{"compound": "La2PSe", "space_group": "R-3m", "method": "r2SCAN+rVV10", "cell volume per atom [Å³/atom]": 27.9}
{"compound": "BeGa2O4", "space_group": "R-3", "method": "r2SCAN", "cell volume per atom [Å³/atom]": 11.1}
{"compound": "Zn3WN4", "space_group": "I-42m", "method": "LDA", "cell volume per atom [Å³/atom]": 11.6}
{"compound": "Ti3InN", "space_group": "Pm-3m", "method": "r2SCAN", "cell volume per atom [Å³/atom]": 14.8}